1. CsCuTeS3 (P2_13, No. 198): r2SCAN+rVV10 calculated band gap 1.90 eV; vs observed: CsCuTeS3 (cubic): band gap 2.15 eV
2. ErHfZnSi2 (P4/mbm, No. 127): r2SCAN volume 17.9 Å³ per atom
3. Mn3IrB(110) (Pm-3m, No. 221): r2SCAN surface energy 1.99 J/m²
4. TiF4 (P212121): r2SCAN+U+rVV10 calculated least direct gap 5.04 eV